PBEsol run on SiS2 (Pna21), -0.75% biaxial strain in the (001) plane finished: calculated smallest direct gap = 3.061 eV